Simulation summary

AgCuV₁₀ (space group C2/m) | rMS-RPBEl (remark: doubtful: it includes the strain energy of another functional's geometry) | mixing energy relative to V₅Ag and V₅Cu in the Cmmm structure: 6.533 meV per atom